| formula | space group | theory | wavelength of the dip in reflectivity [nm] | reflectance R(λ_dip) [%] |
|---|---|---|---|---|
| Y2ScCSb | P4/mmm | r2SCAN | 490 | 30 |
| V2W | Fd-3m | r2SCAN | 670 | 56 |
| YZrRuIr | F-43m | r2SCAN | 440 | 39 |
| TaRhP | P-62m | r2SCAN | 420 | 44 |
| NiPtP | P21/m | r2SCAN | 430 | 45 |
| ScPd2Zn10 | Fmmm | r2SCAN | 510 | 55 |
| TiNb4Tc5 | P4/mmm | r2SCAN | 470 | 57 |
| Cs3In2Cl7 | I4/mmm | r²SCAN+rVV10 | 650 | 2 |